Computed values

According to BEEF-vdW on rescaled rev-vdW-DF2 geometries, a single Ta_N substitution 4.8 Å below the N-terminated (10-11) surface of ε-TaN (tantalum relaxes away from the ideal site) (remark: the same calculation in rev-vdW-DF2 missed its lab check on pure metals; metastable, as a structure with a displaced host atom lies over 1 eV lower) has a substitution energy E_sub, Ta on N site, μ_Ta = μ(bulk Ta), μ_N = μ(NH3, gas) − 3/2 μ(H2) of 9.93 eV.

According to r2SCAN+rVV10 on rescaled rev-vdW-DF2 geometries, substitutional Nb on one Si site 4.1 Å below the Si-terminated NbSi2(10-12) surface (remark: the same calculation in rev-vdW-DF2 missed its lab check on pure metals) has a substitutional formation energy E_form (Nb supplied by solid niobium, Si removed to solid silicon) of 1.87 eV.

According to BEEF-vdW on rescaled rev-vdW-DF2 geometries, the Co/Si-terminated (110) face of CoSi2 with one rhodium atom substituted at a top-layer cobalt site (remark: the same calculation in rev-vdW-DF2 missed its lab check on pure metals) has a Rh_Co defect formation energy (μ_Rh from solid Rh, μ_Co from ferromagnetic bulk Co) of -0.82 eV and a ΔE_seg (this site minus the equivalent site at 3.8 Å depth) of -0.86 eV.

According to RPBE on rescaled rev-vdW-DF2 geometries, Ir in place of one Rh atom 3.3 Å below the Si-terminated MnP-type RhSi(011) surface (axes b < a < c) (remark: the same calculation in rev-vdW-DF2 missed its lab check on pure metals) has a substitutional formation energy E_form (Ir supplied by solid iridium, Rh removed to solid rhodium) of 0.23 eV.

At the BEEF-vdW on rescaled rev-vdW-DF2 geometries level, substitutional Hf on one Al site 2.9 Å below the Al-terminated NiAl(100) surface (remark: the same calculation in rev-vdW-DF2 missed its lab check on pure metals; the clean slab may be magnetic) shows a substitutional formation energy E_form (Hf supplied by solid hafnium, Al removed to solid aluminum) of 0.68 eV.

According to PBEsol on r2SCAN geometries, gallium in place of an tungsten atom in amorphous WSi2 (mean of the per-site values) (remark: not checked against measurements; a learned potential made the glass) has a site-substitution energy against elemental bulk Ga and W of 1.46 eV.

At the r2SCAN meta-GGA level, germanium in place of an tantalum atom in amorphous Ni50Ta50 (mean of the per-site values) (remark: not checked against measurements; a learned potential made the glass; only 2 sites gave a value) shows a site-substitution energy against elemental bulk Ge and Ta of -0.56 eV.

At the PBEsol on r2SCAN geometries level, Re on Ru's site in amorphous Ru50Zr50 (mean over sites) (remark: not checked against measurements; a learned potential made the glass) shows a site-substitution energy against elemental bulk Re and Ru of 0.91 eV.

At the rev-vdW-DF2 level, substitutional Mo at the Si site 3.3 Å below the Ni/Si-terminated NiSi(010) surface (indices refer to a cell with b < a < c) (remark: this method missed its lab check on pure metals) shows a substitutional formation energy E_form (Mo supplied by solid molybdenum, Si removed to solid silicon) of 2.13 eV and a ΔE_seg (this site minus the equivalent site at 5.0 Å depth) of -0.80 eV.

According to r2SCAN+rVV10 on rescaled rev-vdW-DF2 geometries, the Ir_Al defect in the topmost plane of the Al-terminated (110) surface of Al3Ti (remark: the same calculation in rev-vdW-DF2 missed its lab check on pure metals) has a substitutional formation energy E_form (Ir supplied by solid iridium, Al removed to solid aluminum) of -0.11 eV and a ΔE_seg (this site minus the equivalent site at 5.4 Å depth) of 0.38 eV.

According to BEEF-vdW on rescaled rev-vdW-DF2 geometries, Si-terminated hexagonal MoSi2(10-11) with one Mo atom 4.6 Å below the surface replaced by Rh (remark: the same calculation in rev-vdW-DF2 missed its lab check on pure metals) has a substitutional formation energy E_form (Rh supplied by solid rhodium, Mo removed to solid molybdenum) of 0.39 eV.

At the r2SCAN+rVV10 on rescaled rev-vdW-DF2 geometries level, the Pd_Ru defect 3.0 Å below the Ru(10-10) surface (remark: the same calculation in rev-vdW-DF2 missed its lab check on pure metals) shows a substitutional formation energy E_form (Pd supplied by solid palladium, Ru removed to solid ruthenium) of 0.66 eV and a ΔE_seg (this site minus the equivalent site at 4.6 Å depth) of 0.17 eV.

At the RPBE on rescaled rev-vdW-DF2 geometries level, substitutional Ir at the Ti site 0.6 Å below the Si/Ti-terminated C54-TiSi2(131) surface (axis convention a < b < c) (remark: the same calculation in rev-vdW-DF2 missed its lab check on pure metals) shows a substitutional formation energy E_form (Ir supplied by solid iridium, Ti removed to solid titanium) of -0.31 eV and a ΔE_seg (this site minus the equivalent site at 4.6 Å depth) of -0.71 eV.

At the r2SCAN+rVV10 on rescaled rev-vdW-DF2 geometries level, Ag in place of one Si atom in the top plane of the Si/Ti-terminated TiSi(210) surface (axes b < c < a) (remark: the same calculation in rev-vdW-DF2 missed its lab check on pure metals) shows a substitutional formation energy E_form (Ag supplied by solid silver, Si removed to solid silicon) of 2.38 eV and a ΔE_seg (this site minus the equivalent site at 5.0 Å depth) of -0.24 eV.

According to rev-vdW-DF2, Ag at one N site 4.3 Å deep in the TiN(100) slab (remark: this method missed its lab check on pure metals) has a substitution energy E_sub, Ag on N site, μ_Ag = μ(bulk Ag), μ_N = μ(NH3, gas) − 3/2 μ(H2) of 8.11 eV.

At the RPBE on rescaled rev-vdW-DF2 geometries level, the Si/Ti-terminated (0001) face of Ti5Si3 with one iodine atom substituted at a top-layer silicon site (iodine relaxes away from the ideal site) (remark: the same calculation in rev-vdW-DF2 missed its lab check on pure metals) shows an I_Si defect formation energy with chemical potentials fixed by gas-phase HI minus ½ H2 for I and the elemental solid for Si of -0.53 eV.